CaSrZr2O6 (calcium strontium zirconium oxide) (#65) by PBEsol → modulus of rigidity (Hill average) 93.95 GPa, E_VRH 234.9 GPa, Voigt-Reuss-Hill Poisson ratio ν_VRH 0.250, v_L (polycrystal) 7.494 km s⁻¹, polycrystalline shear wave velocity 4.326 km s⁻¹
O4SiZr (#216) by SevenNet-l3i5 (machine-learned potential) → E_f -2.98 eV per atom [experiment: O4SiZr (zircon, I41/amd): formation enthalpy -3.5125 eV/atom (298 K)]